Within DD-r2SCANH with spin-orbit coupling, B2HfO6Sr [R-3c] is found to have a difference between the lowest direct and fundamental band gaps (E_dir − Eg) in DD-r2SCANH of 0.06 eV.
CuGd2Ni [Amm2] was studied in r²SCAN, where its bulk modulus B0 equals 69 GPa.
Within r2SCAN+rVV10, Be2MgSe3 [Cmc2_1] is found to have a cell volume per atom of 19.7 A^3/atom.
As2Li4O7 [C2] was studied in PBE, where its formation enthalpy equals -1.77 eV atom⁻¹.
CuFHO [Pna2_1] was studied in PBE0, where its formation enthalpy equals -1.29 eV atom⁻¹.
Within r2SCAN+U+rVV10, FeWCl5 [C2/m] is found to have a ρ of 4.25 g/cm³ and an energy relative to competing phases of 14 meV per atom.
Within r²SCAN, Ge6Hf4IrOs6 [Im-3m] is found to have a net spin moment of 0.00 Bohr magnetons per atom.
PdSbU [P6_3/mmc] was studied in r2SCAN+rVV10, where its ρ equals 11.09 g/cm³, its energy relative to competing phases equals -16 meV per atom, its atomisation energy per atom equals 5.11 eV atom⁻¹ and its Fermi-level density of states equals 0.47 per eV per atom.